Computed values

According to LDA, SnSi2Ge3 (Cm, monoclinic) (remark: doubtful: so small a gap may close between the k-points) has a computed E_g of 0.08 eV. At the LDA level, BeSO4 (I-4, tetragonal) shows a computed E_g of 7.05 eV.